We ran HSE06 on Na2TlTaO4 (I-42m) and found that its theoretical band gap is 4.64 eV.

When Sr2ZnNi2(PO4)4 (P1) is calculated with HSE06, the sizes of the largest moments within atomic spheres (Ni) is 1.80 μB and the sizes of the largest moments within atomic spheres (O) is 0.42 μB.

We ran r2SCAN on NbGe (P2_12_12_1) and found that its resistivity times mean free path along worst axis is 44.9 ×10⁻¹⁶ Ω m².

We ran r2SCAN+rVV10 on C6H17AsN2O5 (P-1) and found that its mean Bader basin volume (C) is 7.9 Å³, its mean Bader basin volume (H) is 4.7 Å³, its mean Bader basin volume (As) is 8.2 Å³, its mean Bader basin volume (O) is 18.0 Å³ and its mean Bader basin volume (N) is 9.4 Å³.

When MnFeI6 (C2/m) is calculated with r2SCAN+U+rVV10, the nearest neighbours (Fe–I) is 2.77 Å and the nearest neighbours (Mn–I) is 2.79 Å.

When LaAgBi2 (P4/nmm) is calculated with r2SCAN+rVV10, the mean Bader charge (La) is 1.48 e, the mean Bader charge (Ag) is -0.23 e and the mean Bader charge (Bi) is -0.63 e.

We ran r2SCAN on Rb3Na2PuF9 (P-3m1) and found that its sizes of spin moments (with spin-orbit coupling, Pu) is 3.34 μB and its net spin moment (with spin-orbit coupling) is 3.84 μB per formula unit.

When La4AgN2 (Cmcm) is calculated with r2SCAN, the states at the Fermi level per eV per atom of its element (La 5d) is 0.82, the states at the Fermi level per eV per atom of its element (La 4f) is 0.074, the states at the Fermi level per eV per atom of its element (Ag 4d) is 0.045 and the states at the Fermi level per eV per atom of its element (N 2p) is 0.10.